Formula  Functional  E − E_start [eV]
Si: the Si(001) surface with 1 Ge and 2 Si added, structure 7b4038  Ours   (PBEsol)  0.00